At the PET-MAD-S 1.6 (machine-learned potential) level, VAuS2 (space group R-3m, #166) shows a formation energy of -0.76 eV/atom.
At the MS-PBEl level, ZnCu4Hf (space group F-43m, #216) shows a density of states within about 0.2 eV of the Fermi level of 0.183 states/eV per atom.